Within DFT-PBEsol, Sr$_4$S$_3$O [Pm$\bar{3}$m, cubic] (remark: doubtful: the cell and its end members may not have kept one structure) is found to have an enthalpy of mixing ΔH$_{mix}$ from the Fm$\bar{3}$m end members SrO and SrS of 154.9 meV/atom. Within PET-OMAD-S (machine-learned potential), Sr$_4$SO$_3$ [Pm$\bar{3}$m, cubic] (remark: doubtful: the cell and its end members may not have kept one structure) is found to have an enthalpy of mixing ΔH$_{mix}$ from the Fm$\bar{3}$m end members SrO and SrS of 215.4 meV/atom.